We ran PET-OMat-S (machine-learned potential) on NiTa2O6 in Cmmm (remark: not the ground state) and found that its bulk modulus is 183 GPa.
When γ-CuTi-type AgTi (-0.8% uniaxial strain along [110]) is calculated with DFT-HSE06, the computed band gap is 0.00 eV.
When C3Ge4Si5 in #156 (-0.8% biaxial strain in the (0001) plane) is calculated with LAK, the density of states within about 0.4 eV of the Fermi level is 0.085 states/eV per atom.
When AuLaS3Sn in #63 is calculated with PET-OMat-S (machine-learned potential), the lowest optical phonon at the zone centre (negative if imaginary) is -43.21 cm⁻¹.
When CoNi2PtSi8 in #166 (at 6 GPa) is calculated with DFT-HSE06, the volume is 13.0 Å³ per atom.
When Cr2GeMo in #40 (at 3 GPa) is calculated with DFT-r2SCAN, the volume is 12.8 Å³ per atom.
When AlN (aluminium nitride) in #216 (at 3 GPa) is calculated with DFT-PBEsol (remark: doubtful), the hole mass (harmonic mean over directions) is 0.654 m_e.
When Ag2RuBr6 in R-3 is calculated with PBEsol+SOC, the largest spin moment on one atom is 0.985 μB and the largest orbital moment on one atom, in size is 0.160 μB.
When Co2Rh3Ru3 in #25 (at 5 GPa) is calculated with PET-OMat-S (machine-learned potential), the volume is 12.9 Å³ per atom.
We ran GFN1-xTB (tight binding) on ordered Sn0.25Ge0.75 in #122 and found that its volume is 26.0 Å³ per atom.
We ran PET-OMAD-S (machine-learned potential) on Li6Ta7 in #166 and found that its volume is 15.4 Å³ per atom.
When AlCFe2Pd in #123 is calculated with PET-OMat-S (machine-learned potential), the volume is 11.8 Å³ per atom.
We ran PBEsol+DMFT on GaRu2Zn in #139 (on the lattice of Fe2ZnGa) and found that its largest lasting moment of a d shell in the paramagnet is 0.281 μB, its largest instantaneous moment of a d shell is 1.569 μB and its mass enhancement of the quasiparticles is 1.246.
We ran DFT-PBEsol on Ru6Ti5W in #65 and found that its volume is 14.2 Å³ per atom.
We ran rMS-RPBEl on BiKMg2RbSb in #39 and found that its computed band gap is 1.20 eV.
We ran MACE-MPA-0 (machine-learned potential) on AgCo2 in #140 and found that its energy of formation is 0.74 eV per atom.
We ran HSE06@PBE on Cd3Mg2S6Zn in #10 (-3% uniaxial strain along [001], other dimensions held) (remark: doubtful: the cell's symmetry or starting geometry may have kept it from a lower structure) and found that its computed band gap is 1.08 eV.
When AlCo4Nb in #216 is calculated with DFT-r2SCAN, the lattice constant a is 6.580 Å, the density is 8.290 g/cm³ and the mean distance to the nearest neighbour is 2.445 Å.
We ran revTPSS on AlCaGePd in #160 and found that its density of states within about 0.2 eV of the Fermi level is 0.521 states/eV per atom and its mean Fermi velocity is 5.054 10⁵ m/s.
We ran WC+SOC on BiTe in Fm-3m (remark: doubtful) and found that its mean Fermi velocity is 10.89 10⁵ m/s.
When Co5Pd4Ni in P3m1 (-1% uniaxial strain along [1-100]) is calculated with DFT-PBEsol, the lattice constant a is 2.597 Å, the lattice constant c is 20.82 Å, the density is 10.56 g/cm³, the mean distance to the nearest neighbour is 2.501 Å, the shortest distance from Ni to its first shell of neighbours is 2.428 Å and the longest distance from Ni to its first shell of neighbours is 2.624 Å.
When Cu5GaZn4 in #123 is calculated with DFT-PBEsol, the energy of formation is -0.09 eV per atom.
When Mo6Ni7 in #166 is calculated with DFT-PBEsol, the density of states within about 0.4 eV of the Fermi level is 1.182 states/eV per atom.
We ran PET-MAD-S 1.6 (machine-learned potential) on In4CSeS in Imma (remark: without LO-TO splitting) and found that its top optical phonon is 513 cm⁻¹.